DFT results

Q: What does r2SCAN+rVV10 on r2SCAN geometries give for cleavage through a sheet of Ge on Cu sites in the (100) plane of Cu in Fm-3m (3.92 Ge per nm² or 1 per 4 primitive cells of the plane, neutral cell, cut between atomic planes 1.79 Å apart) (remark: not checked against measurements)?
A: The change in the rigid work of separation per Ge atom (from the pure crystal's) is -0.72 eV, the peak traction (in rigid separation, estimated at r2SCAN's peak opening) is 22.5 GPa and the relative change in the peak traction (from the pure crystal's, estimated at r2SCAN's peak opening) is -11.0 %.